Rb2S [Pbcm]; r2SCAN; formation energy from the elements: -1.17 eV per atom [experimental value: Rb2S (Fm-3m): formation enthalpy -361 kJ/mol (298 K)]
BaSrF4 [I41/amd]; r2SCAN; formation energy from the elements: -4.21 eV per atom
ZnMn₃F₈ (zinc manganese fluoride) [C222, no. 21]; r2SCAN+U+rVV10; formation energy from the elements: -2.80 eV per atom
CuCr2Te3I [Ima2]; r2SCAN; formation energy from the elements: -0.41 eV per atom